Calculated properties

crystal	case	functional	remark	indium-115 quadrupolar coupling C_Q [MHz]
amorphous InGaZnO4 of low density (5.53 g/cm³)	In atom (bonded to 6 O at 2.11 to 2.34 Å), defect-free, quenched sample 8	r²SCAN with semicore states	such values missed their lab check, which had only other elements; a learned potential made the glass; the sign means little, as η is near 1	-213